- Ag$_2$MnF$_6$ (P$\bar{3}$m1): GGA-PBE theoretical density 5.33 g cm⁻³, formation energy ΔE$_{cp}$ relative to the most competing phases -13 meV/atom, cohesive energy (E$_{coh}$) 3.53 eV atom⁻¹
- LuBi(PO$_4$)$_2$ (I$\bar{4}$m2): r2SCAN+rVV10 theoretical density 6.53 g cm⁻³, formation energy ΔE$_{cp}$ relative to the most competing phases 37 meV/atom, cohesive energy (E$_{coh}$) 5.78 eV atom⁻¹
- CsBiTe2 (P-3m1): r2SCAN+rVV10 theoretical density 6.10 g cm⁻³, formation energy ΔE$_{cp}$ relative to the most competing phases 10 meV/atom, cohesive energy (E$_{coh}$) 2.81 eV atom⁻¹
- Co$_2$(AsO$_4$)Cl (P2$_1$/m): r²SCAN theoretical density 4.36 g cm⁻³, formation energy ΔE$_{cp}$ relative to the most competing phases 16 meV/atom, cohesive energy (E$_{coh}$) 4.38 eV atom⁻¹
- Cs$_2$BaBr$_4$ (Pbam): r2SCAN+rVV10 theoretical density 3.86 g cm⁻³, formation energy ΔE$_{cp}$ relative to the most competing phases 49 meV/atom, cohesive energy (E$_{coh}$) 3.61 eV atom⁻¹ [measured: Cs2BaBr4 (phase not stated): density 4.4 g/cm³ (Eu-doped)]
- orthorhombic LaYO$_3$: r²SCAN theoretical density 6.00 g cm⁻³, formation energy ΔE$_{cp}$ relative to the most competing phases 16 meV/atom, cohesive energy (E$_{coh}$) 7.08 eV atom⁻¹
- RbMn$_4$AsSe$_3$ (Amm2): r²SCAN theoretical density 3.97 g cm⁻³, cohesive energy (E$_{coh}$) 3.59 eV atom⁻¹
- ThAl$_2$C (P6$_3$/mmc): GGA-PBE theoretical density 6.42 g cm⁻³, formation energy ΔE$_{cp}$ relative to the most competing phases 154 meV/atom, cohesive energy (E$_{coh}$) 5.45 eV atom⁻¹, Fermi-level density of states 0.22 per eV per atom
- CaGaO$_2$Cl (C2/m): r²SCAN theoretical density 3.68 g cm⁻³, formation energy ΔE$_{cp}$ relative to the most competing phases -15 meV/atom, cohesive energy (E$_{coh}$) 4.94 eV atom⁻¹
- Pb3AlF9·H2O (P-1): r2SCAN+rVV10 theoretical density 6.89 g cm⁻³, formation energy ΔE$_{cp}$ relative to the most competing phases -8 meV/atom, cohesive energy (E$_{coh}$) 4.44 eV atom⁻¹
- Hg$_3$O (P3$_1$21): r2SCAN+rVV10 theoretical density 12.84 g cm⁻³, cohesive energy (E$_{coh}$) 1.47 eV atom⁻¹
- ScWO$_4$ (Pmc2$_1$): r2SCAN+U theoretical density 6.25 g cm⁻³, formation energy ΔE$_{cp}$ relative to the most competing phases 84 meV/atom
- Na$_2$In$_2$GeS$_6$ (Fdd2): r2SCAN+rVV10 theoretical density 3.23 g cm⁻³, formation energy ΔE$_{cp}$ relative to the most competing phases 56 meV/atom, cohesive energy (E$_{coh}$) 3.60 eV atom⁻¹ [measured: Na2In2GeS6 (monoclinic, Cc): density 3.255 g/cm³ (from X-ray cell)]
- AuI$_2$Br (P$\bar{1}$): r2SCAN+rVV10 theoretical density 6.37 g cm⁻³, formation energy ΔE$_{cp}$ relative to the most competing phases 6 meV/atom, cohesive energy (E$_{coh}$) 2.10 eV atom⁻¹
- dwornikite (NiSO$_4$·H$_2$O): r2SCAN+U theoretical density 3.34 g cm⁻³, formation energy ΔE$_{cp}$ relative to the most competing phases -41 meV/atom [measured: density 3.357 g/cm³ (monoclinic, 293 K, X-ray density, powder X-ray diffraction)]
- Hg2PtI6 (P-1): r2SCAN+rVV10 theoretical density 6.75 g cm⁻³, cohesive energy (E$_{coh}$) 2.05 eV atom⁻¹
- MnTeO$_4$ (I4$_1$md): PBE+U theoretical density 5.57 g cm⁻³, Fermi-level density of states 0.23 per eV per atom
- ThRhSn (P-62m): r²SCAN theoretical density 11.13 g cm⁻³, formation energy ΔE$_{cp}$ relative to the most competing phases -113 meV/atom, cohesive energy (E$_{coh}$) 5.86 eV atom⁻¹, Fermi-level density of states 0.22 per eV per atom
- Cs$_2$WS$_4$ (Pm): r2SCAN+rVV10 theoretical density 4.09 g cm⁻³, cohesive energy (E$_{coh}$) 4.36 eV atom⁻¹
- EuIrAl4Si2 (P4/mmm): r²SCAN theoretical density 5.84 g cm⁻³, formation energy ΔE$_{cp}$ relative to the most competing phases -56 meV/atom, cohesive energy (E$_{coh}$) 4.79 eV atom⁻¹, Fermi-level density of states 0.28 per eV per atom
- Ni(CN)Cl (Immm): r²SCAN theoretical density 2.83 g cm⁻³, formation energy ΔE$_{cp}$ relative to the most competing phases 300 meV/atom, cohesive energy (E$_{coh}$) 4.70 eV atom⁻¹
- Li$_8$Al$_4$As (R$\bar{3}$m): GGA-PBE theoretical density 1.94 g cm⁻³, cohesive energy (E$_{coh}$) 2.61 eV atom⁻¹, Fermi-level density of states 0.13 per eV per atom
- BeMnF$_4$ (Cmm2): r2SCAN+U+rVV10 theoretical density 3.65 g cm⁻³, formation energy ΔE$_{cp}$ relative to the most competing phases 74 meV/atom
- U$_2$GeAsTe$_2$ (P4$_2$/mmc): r²SCAN theoretical density 9.41 g cm⁻³, formation energy ΔE$_{cp}$ relative to the most competing phases 40 meV/atom, cohesive energy (E$_{coh}$) 4.61 eV atom⁻¹, Fermi-level density of states 0.90 per eV per atom
- KAcTe$_2$ (P6$_3$/mmc): GGA-PBEsol theoretical density 5.29 g cm⁻³
- AgGd$_3$O$_6$ (P$\bar{1}$): r2SCAN+rVV10 theoretical density 8.08 g cm⁻³, formation energy ΔE$_{cp}$ relative to the most competing phases -16 meV/atom, cohesive energy (E$_{coh}$) 6.23 eV atom⁻¹
- Sr$_9$FeO$_{10}$ (R$\bar{3}$m): r2SCAN+U theoretical density 5.11 g cm⁻³
- WMnP (Pnma): r²SCAN theoretical density 11.90 g cm⁻³, formation energy ΔE$_{cp}$ relative to the most competing phases 109 meV/atom, cohesive energy (E$_{coh}$) 5.17 eV atom⁻¹, Fermi-level density of states 0.63 per eV per atom
- LiScBr$_3$ (P$\bar{6}$c2): HSEsol theoretical density 3.98 g cm⁻³
- pyrophyllite-1Tc (AlSi$_2$O$_5$(OH)): r2SCAN+rVV10 theoretical density 2.88 g cm⁻³, formation energy ΔE$_{cp}$ relative to the most competing phases 4 meV/atom, cohesive energy (E$_{coh}$) 6.13 eV atom⁻¹ [measured: density 2.8 g/cm³ (pyrophyllite)]
- rock salt KH: GGA-PBE theoretical density 1.44 g cm⁻³, formation energy ΔE$_{cp}$ relative to the most competing phases -201 meV/atom, cohesive energy (E$_{coh}$) 1.77 eV atom⁻¹ [measured: density 1.47 g/cm³ (B1), cohesive energy 88 kcal/mol]
- Li5Ga2Al3S10 (C2): GGA-PBE theoretical density 2.37 g cm⁻³, formation energy ΔE$_{cp}$ relative to the most competing phases 7 meV/atom, cohesive energy (E$_{coh}$) 3.89 eV atom⁻¹